DFT results

amorphous InGaZnO4, O atom (bonded to 1 In, 1 Ga and 1 Zn; 2.55 Å from the defect) at an O vacancy holding one H (charge -1; as H on metal; the missing O was bonded to 1 In and 2 Zn; nearest metals Zn at 1.9 Å, In at 2.2 Å, Zn at 2.4 Å, Ga at 3.0 Å and Zn at 3.5 Å) by LAK on r2SCAN geometries (remark: such values missed their lab check; a learned potential made the glass; metals trap two of the electrons, and in HSE06 such forms are almost never as stable as charge +1) → oxygen-17 quadrupolar coupling C_Q 5.23 MHz